First-principles data

At the DD-PBE0 on HSE06 geometries level, a S–Zr defect pair (SO–ZrSi) in alpha-quartz SiO2 (charge +3, spin 1/2, about C1 symmetry, nucleus: O with 2 Si at 1.62 to 1.63 Å, 2.77 Å from the atom with the most spin) shows an isotropic hyperfine parameter a for ¹⁷O of -20.3 MHz, a ¹⁷O dipolar hyperfine coupling T (A∥ = a_iso + 2T) of -5.38 MHz, an electric quadrupole interaction constant eQV_zz/h of O-17 of -5.42 MHz and a Voronoi spin population of the atom of 0.035 electrons.